When MoRh6Ga (P4/mmm) is calculated with HSE06 hybrid DFT, the bulk modulus is 277 GPa.

When InAl6P7 (indium aluminum phosphide) (R3m) (uniaxial [11-20] strain of +2%) is calculated with r2SCAN+D3(BJ), the calculated band gap is 1.22 eV.